First-principles data

When InZn₂Ti (P4/mmm) is calculated with DFT (r2SCAN), the wavelength (dip in reflectance) is 420 nm and the reflectance (dip in reflectance) is 34 %.
When Sn₄Au₃PtCa₂ (P4̄m2) is calculated with DFT (r2SCAN), the wavelength (dip in reflectance) is 450 nm and the reflectance (dip in reflectance) is 46 %.
When CaIrAs (P213) is calculated with DFT (r2SCAN), the wavelength (dip in reflectance) is 670 nm and the reflectance (dip in reflectance) is 43 %.
We ran DFT (r2SCAN) on InNb₅ (Cmmm) and found that its wavelength (dip in reflectance) is 440 nm and its reflectance (dip in reflectance) is 52 %.